First-principles data

Q: What does HISS give for interstitial In atom in the vicinity of the a-Al2O3/a-InGaZn4O7 interface (1.6 Å into the amorphous InGaZn4O7 from interface 2, bonded to 5 O at charge +3, bonded to 4 O + 1 Zn at charge +1) (remark: one site in one model; the glass itself may hold the carrier; includes a wider rearrangement of the stack; the defect moves or rebonds away from this site; not converged with the cell's size; its depth differs with its charge; the same calculation in HSE06 missed its lab check)?
A: The E(+3/+1) − EV, with EV of amorphous InGaZn4O7 is 3.06 eV.

Task: estimate the HISS result for a regular O atom (as a self-trapping site) near the interface of amorphous HfO2 on amorphous InGaZn4O7 (3.7 Å into the amorphous HfO2 from interface 1, at a site bonded to 2 Hf) (remark: one site in one model; the same calculation in HSE06 missed its lab check).
Answer: E(+2/0) − EV, with EV of amorphous InGaZn4O7 1.63 eV